Computed values

| Formula | System | Functional | Remark | Result |
|---|---|---|---|---|
| Ru(0001) surface reaction step RuCl2(CO)3(s) + AlH2(s) → RuCl(CO)3(s) + AlH2Cl(s), with (s) denoting an adsorbed surface species | - | r2SCAN+rVV10//rev-vdW-DF2 | this method puts whole depositions too far uphill | reaction energy for separately adsorbed reactants and products -1.39 eV |
| Mo (110), bare | reaction EtSH → SEt* + H* (by S-H scission; EtSH = ethanethiol), slab cell with a surface area of 1.12 nm² | r2SCAN+rVV10 | not checked against measurements | reaction energy from the separated reactants to the adsorbed products -3.62 eV |